Simulation summary

compound & space group & system & theory & density of electronic states g(E) within roughly 0.4 eV on either side of the Fermi level [states/eV per atom] \\
\hline
cubic Hf6Al2N & Fm-3m & neutral H_i, calculated in a cell of 36 atoms & r²SCAN-L & 0.707 \\
Pd2AgSe4 & I41/amd & In substituting for Ag, 1 in 4 & rev-vdW-DF2 & 0.511 \\
quadruple perovskite LaRu4Cu3O12 & - & N_O, substituted fraction x = 1/24 & DFT-r2SCAN & 0.679 \\
tetragonal NbAuAl2 & P4/mmm & neutral Al_Nb, calculated in a cell of 32 atoms & DFT-PBEsol & 0.430 \\
hexagonal W2Cr2CN3 & P-6m2 & Si_C, substituted fraction x = 1/4 & r²SCAN+SOC & 0.532 \\
orthorhombic CaTi2IrO8 & Cmmm & neutral Ir_Ti, calculated in a cell of 24 atoms & OFR2 & 0.413 \\
Ag3SnSe3 & R-3 & neutral Ag-on-Sn antisite, 28-atom cell & DFT-HSE06 & 0.130 \\
Ni3ZnC & Pm-3m & Cu substituting for Zn, 1 in 8 & r²SCAN+SOC & 0.635 \\